Computed values

PBEsol + Landauer transport predicts that Mn replacing Si at the (113) twin boundary of C54-type TiSi2 (2.79 solute atoms per nm², axes named a < b < c) (remark: the same calculation in r2SCAN missed its lab check on pure metals' clean boundaries; the solute changed the boundary's structure; may not be converged) has a ΔRA relative to the clean boundary of 0.28 fΩ m², a specific resistance (resistance × area) of 1.94 fΩ m², an average reflection probability R of 53.8 % and a Landauer G/A of 0.2771 ×10¹⁵ S/m².

PBEsol with spin–orbit coupling + Landauer transport gives Ag at the Σ7 (321) symmetric tilt boundary with a [-111] tilt axis in fcc iridium (substitutional (Ir replaced), solute loading 1.21 atoms per nm²) (remark: the same calculation in r2SCAN missed its lab check on pure metals' clean boundaries; may not be converged) a ΔRA relative to the clean boundary of 0 fΩ m², a specific resistance (resistance × area) of 0.743 fΩ m², an average reflection probability R of 58.7 % and a Landauer G/A of 0.7898 ×10¹⁵ S/m².

PBEsol + Landauer transport predicts that Ru at the [1-10]-tilt Σ3 (112) coherent twin boundary in body-centered cubic W (substitutional (W replaced), solute loading 8.13 atoms per nm²) (remark: the same calculation in r2SCAN missed its lab check on pure metals' clean boundaries; the solute changed the boundary's structure; the functionals differ widely on the added resistance; may not be converged) has a ΔRA relative to the clean boundary of 0.17 fΩ m², a specific resistance (resistance × area) of 1.13 fΩ m², an average reflection probability R of 51.1 % and a Landauer G/A of 0.4508 ×10¹⁵ S/m².

LAK + Landauer transport gives copper substituted on the Al sublattice at the symmetric (112)[1-10] tilt grain boundary in θ-CuAl2 (areal solute density 1.21 atoms/nm²) (remark: the same calculation in r2SCAN missed its lab check on pure metals' clean boundaries; may include another fault beside the boundary; a lower structure may exist; may not be converged) a ΔRA relative to the clean boundary of -0.018 fΩ m², a specific resistance (resistance × area) of 0.594 fΩ m², an average reflection probability R of 36.6 % and a Landauer G/A of 0.6169 ×10¹⁵ S/m².

PBEsol + Landauer transport predicts that Mo_Al at the Σ3 (112)[1-10] STGB in L1₂ Al3Sc (areal solute density 0.61 atoms/nm²) (remark: the same calculation in r2SCAN missed its lab check on pure metals' clean boundaries; may not be converged) has a ΔRA relative to the clean boundary of -0.020 fΩ m², a specific resistance (resistance × area) of 1.71 fΩ m², an average reflection probability R of 49.1 % and a Landauer G/A of 0.2868 ×10¹⁵ S/m².

PBEsol + Landauer transport gives Al substituting for Si at the Σ9 (221)[1-10] symmetric tilt grain boundary of fluorite CoSi2 (areal solute density 2.36 atoms/nm²) (remark: the same calculation in r2SCAN missed its lab check on pure metals' clean boundaries; may not be converged) a ΔRA relative to the clean boundary of -0.21 fΩ m², a specific resistance (resistance × area) of 1.68 fΩ m², an average reflection probability R of 58.0 % and a Landauer G/A of 0.3443 ×10¹⁵ S/m².

PBEsol + Landauer transport gives Mo substituting for Al at the Σ3 (111)[1-10] symmetric tilt grain boundary in CsCl-type RuAl (1.62 solute atoms per nm²) (remark: the same calculation in r2SCAN missed its lab check on pure metals' clean boundaries; the solute hardly binds there; the solute's site lies off the boundary plane; may not be converged) a ΔRA relative to the clean boundary of -0.090 fΩ m², a specific resistance (resistance × area) of 1.40 fΩ m², an average reflection probability R of 66.0 % and a Landauer G/A of 0.4704 ×10¹⁵ S/m².

r2SCAN + Landauer transport predicts that Zn in fcc Rh (at the Σ5 (001) twist GB) (substitutional (Rh replaced), solute loading 1.38 atoms per nm²) (remark: this method missed its lab check on pure metals' clean boundaries; may not be converged) has a ΔRA relative to the clean boundary of 0.038 fΩ m², a specific resistance (resistance × area) of 0.436 fΩ m², an average reflection probability R of 51.0 % and a Landauer G/A of 1.168 ×10¹⁵ S/m².